Q: What does r2SCAN+rVV10 give for Mo(CO)6 adsorbed on a full inhibitor layer of acetylacetone (enol) (bound by Hacac + NH2* → C5H7O2* + NH3; 3.4 per nm²) on amorphous Si3N4 with 4.3 NH2 and 4.3 NH per nm² (1.16 nm² cell) (remark: one patch of a glass that a learned potential made; the slab has a lower form)?
A: The closest O···H contact, O of the molecule to H of an inhibitor is 2.51 Å, the h(Mo) of the precursor above the uppermost heavy atom of the unperturbed layer is 3.0 Å and the net QTAIM (Bader) charge of the adsorbed species is -0.02 e.

Task: estimate the PBEsol ΔSCF on r2SCAN geometries result for the Ga_Al–H_i pair in alpha-aluminum(III) oxide (charge +1, atom: Ga with 6 O at 1.86 to 2.28 Å, part of the defect) (remark: such values missed their lab check, which had only other elements).
Answer: Ga 2p core-level binding energy shift relative to substitutional Ga on the Al site in charge state 0 0.68 eV

Task: estimate the DD-PBE0 result for the N dopant at the O site of amorphous Ga-Zn-O with cation ratio Ga:Zn = 2:1 (on a fourfold-coordinated O site with Ga (1.85, 1.92 Å) and Zn (2.20, 2.24 Å) neighbors in the defect-free host) (remark: a learned potential made the glass; not checked against measurements, and a related check on crystals missed; one site in one model; may include the glass's own relaxation).
Answer: (+/−) transition level below the conduction band 2.04 eV and (+/−) transition level above the valence band 2.58 eV

Task: estimate the PBEsol (partly with r2SCAN force constants) + T-matrix result for Al on Ga's site in zinc-blende GaAs (space group F-43m) (neutral) (remark: not checked against measurements).
Answer: frequency of resonant phonon scattering 3.2 THz

Q: What does rev-vdW-DF2 give for Si-terminated TiSi(210) (unit cell with b < c < a) with an adsorbed layer of CH3CH(CH3)O (surface cell area 0.97 nm²)?
A: The Φ at 1.0 adsorbates per nm² is 4.14 eV, the adsorbate Bader charge, averaged over the adlayer, at 1.0 adsorbates/nm² is -0.50 e, the Φ at 2.1 adsorbates per nm² is 3.87 eV, the adsorbate Bader charge, averaged over the adlayer, at 2.1 adsorbates/nm² is -0.51 e, the Φ at 3.1 adsorbates per nm² is 3.66 eV and the adsorbate Bader charge, averaged over the adlayer, at 3.1 adsorbates/nm² is -0.52 e.

Task: estimate the RPBE//r2SCAN+rVV10 result for the reaction Mg* + 2 F* + HNMe2(g) → Mg vacancy + MgF(NMe2)(g) + HF(g) at a top Mg atom (originally bonded to 5 F) on MgF2(110) slab (1.58 nm² surface cell) (remark: r2SCAN+rVV10 missed its lab check on which materials etch).
Answer: net reaction energy per atom removed 5.80 eV

Task: estimate the r2SCAN+rVV10 result for a surface Si atom (bonded to 3 Si, and to I of the adsorbate; 0.5 Å below the adsorbate-free surface's top heavy atom) beside intact adsorbed SiI4 on bare Si(100) in the p(2×2) buckled-dimer reconstruction (adsorbate coverage of 0.85 per nm²) (remark: at best metastable, as a reacted form is lower).
Answer: smallest bonded Si–Si distance 2.35 Å, maximum bond distance r_max(Si–Si) 2.40 Å and Si–I bond length to the adsorbate 2.75 Å

Q: What does rev-vdW-DF2 give for BH2 on Ir(111) with 13.6 preadsorbed F atoms per nm² (surface cell area 1.03 nm²) (remark: this method missed its lab check on clean surfaces)?
A: The energy of formation from BH3(g) and H2(g) is -0.83 eV and the E_ads − E_ads(clean surface), positive if weaker is 1.45 eV.